First-principles data

Sr5GdYAl(BO3)6 in P1 by DFT-HSE06 → computed E_gap 2.04 eV